| Formula | Symmetry | System | Functional | Remark | Result |
|---|---|---|---|---|---|
| 2H-aluminium nitride | - | platinum on the aluminum site, q = +1, 2 unpaired spins | DFT (r2SCAN) | - | Pt self-force constant along the softest principal axis 12.3 eV/Å²; middle eigenvalue of the on-site force-constant matrix of Pt 12.3 eV/Å²; on-site IFC of Pt (stiffest axis) 16.3 eV/Å² |
| reactant complex of the gas-phase ligand exchange TaH3Cp2 + Al(CH3)3 → TaH2(CH3)Cp2 + AlH(CH3)2 | - | calculated as a singlet | ωB97X-D3(BJ) | - | r(Al–H) for the bond made in the reaction 1.79 Å; Al–H Mayer BO (bond made in the reaction) 0.24 |
| bare β-Si3N4 (0001) surface | - | surface Si atom (bonded to 3 N, and to Cl of the adsorbate; 0.1 Å below the adsorbate-free surface's top heavy atom) beside the adsorbed product of the step SiCl3* → SiCl2* + Cl* (earlier: Si2Cl6 dissociates at its bond to SiCl3; SiCl3 = trichlorosilyl), surface coverage 0.67 nm⁻² | r²SCAN ΔSCF on r²SCAN+rVV10 geometries | its lab check passed, but had no case like this; the surface is metastable, as it has a lower form; the product may have lower forms | Si 2p3/2 binding energy (referenced to the vacuum level of the adsorbate-free surface, calibrated to one measured line) 106.57 eV; XPS chemical shift of Si 2p3/2 from the substrate component -0.24 eV; Si 2p3/2 XPS shift due to initial-state effects, measured from the substrate's own peak -0.26 eV; relaxation contribution to the Si 2p3/2 chemical shift with respect to the substrate peak 0.02 eV |
| amorphous phase of In-Ga-Zn-O with 3:1:1 cation stoichiometry | - | O atom (bonded to 3 In and 1 Ga; 3.24 Å from the defect) at an O vacancy holding one H (charge +1; as H on metal; the missing O was bonded to 4 In; nearest metals In at 2.1 Å, In at 2.2 Å, In at 2.6 Å, In at 2.6 Å and In at 3.7 Å) | LAK on r²SCAN geometries | such values missed their lab check; a learned potential made the glass; the sign means little, as η is near 1 | ¹⁷O C_Q -1.71 MHz |
| amorphous In-Ga mixed oxide with a molar In-to-Ga ratio of 1:5 | - | O atom (bonded to 3 Ga; 3.69 Å from the defect) at an O vacancy holding one H (charge +1; as H on metal; the missing O was bonded to 4 Ga; nearest metals Ga at 1.9 Å, Ga at 2.1 Å, Ga at 2.5 Å, Ga at 2.7 Å and Ga at 3.0 Å) | DFT (r2SCAN) | not checked against measurements; a learned potential made the glass; the structure isn't a minimum in HSE06; includes a lasting rearrangement of the glass; without the cell's charged background, about 0.2 eV higher per unit of positive charge; with the core hole its sign may differ | O 1s binding energy shift in the initial-state approximation, relative to the O mean in the pristine film -0.23 eV; O 1s binding energy shift in the initial-state approximation, relative to the same atom without the defect -0.10 eV |
| fluorinated monoclinic HfO2(-111), with 18.3 F per nm² | - | one impact of a neutral 50 eV Ne atom, incident along the normal, on a line that passes 1.14 Å from F 1.0 Å above the top and 1.30 Å from Hf 0.5 Å below the top, slab at 0 K, depths below the host's highest atom, negative above it | r²SCAN molecular dynamics | one trajectory, not a mean | PE gain (t = 435 fs) 15.70 eV |
| substitutional In at a top-layer Al site of the Al-terminated NiAl(100) surface | - | - | RPBE on rescaled rev-vdW-DF2 geometries | the same calculation in rev-vdW-DF2 missed its lab check on pure metals; run without spin, though it may be magnetic | segregation energy relative to the equivalent site 5.7 Å below the surface (negative if this site is favored) -1.62 eV |
| hafnium(IV) silicate | I41/amd | aluminum-aluminum pair (Al_Si–Al_Si), charge -1, spin 1/2, about Cs symmetry, nucleus: Al with 4 O at 1.72 to 1.73 Å, part of the defect, 3.29 Å from the atom with the most spin | PBEsol on HSE06 geometries | this charge is never the stable one | aluminum-27 nuclear quadrupole coupling eQV_zz/h -9.47 MHz; site spin magnetisation (Voronoi-cell integration) -0.002 electrons |
| PF3(a) → PF2(a) + F(a) on the Pt(111) facet | - | - | r²SCAN+rVV10//rev-vdW-DF2 | not checked against measurements | energy of reaction with all species adsorbed separately 0.95 eV |
| rutile germanium oxide | P42/mnm | vacancy-hydrogen pair (Vac_O–H_i), charge +1, C2v symmetry, local vibrational mode: the highest of 3 | DFT (r2SCAN) | the H fills the vacancy | proportion of the vibrational mode's kinetic energy localised on the hydrogen of the defect 0.94; vibration angle of the defect's H atom with respect to the c-axis 88 deg |
| C | Fd-3m | Al on C's site next to Mg on C's site, charge 0, spin 1/2, about Cs symmetry, nucleus: C with 4 C at 1.53 to 1.55 Å, 2.43 Å from the atom with the most spin, mean of 2 alike | r²SCAN on HSE06 geometries | - | site spin magnetisation (Voronoi-cell integration) 0.019 electrons |
| W in place of Ru at the RuAl(110) / 3C-SiC(111) (Si-terminated) coincidence interface | - | 1 solute per 1.64 nm², 13:20 surface unit cell match, twist angle 16.1°, SiC strain 0.8% and -1.3% | DFT (r2SCAN) | this method missed its lab check; an idealized interface, with no sites tried inside the SiC; the host has moments that may be an artifact | change in Griffith work of interfacial separation per solute atom (Rice-Wang, negative if embrittling), solute on the RuAl fracture surface -0.81 eV; change in interfacial work of separation ΔW_sep per area, solute on the RuAl side after fracture -0.08 J m-2 |